Calculated properties

* interstitial fluorine just below the silicon-terminated (111) surface of CoSi₂, least tightly bound of 2 adsorbed F per cell (4.0 per nm²), incorporated at its most favorable site up to 2.58 Å into the slab, with the others kept on the surface: r2SCAN+rVV10 on rescaled rev-vdW-DF2 geometries (remark: the same calculation in rev-vdW-DF2 missed its lab check on pure metals; the thin clean slab is slightly more stable with its upper planes slid; metastable, as a structure with a displaced host atom lies lower) energy with respect to surface-adsorbed F 3.69 eV